crystal, system, theory, remark, formation energy of the most favorable site in the +1 charge state [eV], "formation energy at the energetically preferred site for net charge -1, taking only the hydride form for the -1 state [eV]", "most-stable-site formation energy (charge -1, OH plus two adjacent trapped electrons) [eV]"
H_i in amorphous InGaZnO4 with a low mass density of 4.75 g/cm³, "168-atom supercell, sample 4, EF at the CBM, referenced to ½H2", HSE06 (relaxed in HSE06), a learned potential made the glass; not checked against measurements, -0.95, -0.17, -0.60